DFT results

Crystal	Symmetry	System	Functional	Remark	Work function Φ [eV]	lab value
SnCuO2	Cm	two-dimensional (2D) nanosheet, 1 monolayer	r²SCAN+rVV10	-	4.78	-
TiSi	Cmmm	(010)-oriented surface, 8.3 Å thick	DFT (PBE)	-	3.56	-
AgIn	-	thin (100)-oriented layer, ~12 Å thick ({101} of the parent tetragonal lattice), outermost In replaced by Au	DFT (PBE)	-	4.37	-
WSe2	-	bromine-for-selenium substitution (Br_Se) in a sheet, 1/24 substitution	DFT (PBEsol)	doubtful: the k-mesh, or the interpolation on it, may be too coarse	3.69	-
Li5In4	-	thin (0001)-oriented layer, approximately 9 Å thick, {111} in cubic notation	DFT (r2SCAN)	doubtful	2.86	-
NbSSe	-	phosphorus-for-selenium substitution (P_Se) in a sheet, 8.33% P doping	DFT (PBEsol)	doubtful	5.90	-
CoWP	Pnma	(001)-oriented surface, 10.0 Å thick	DFT (r2SCAN)	-	4.33	-
Ni	Fm-3m	(311)-oriented surface, 5.2 Å thick	DFT-LDA	-	5.04	Ni (A1 (fcc), Fm-3m): work function 5.01 eV (photoelectric emission)
WMo3N4	P-6m2	(11-20) surface, 5.7 Å film	DFT (PBE)	-	4.36	-
NiSi2	-	thin (111)-oriented layer, thickness: approx. 12 Å	DFT (PBEsol)	-	4.59	-
Ru	-	thin (111)-oriented layer, thickness: approx. 11 Å	DFT (PBEsol)	-	5.09	-
SrPtAs	P63/mmc	(11-20) surface, 4.3 Å film	DFT (PBE)	-	3.48	-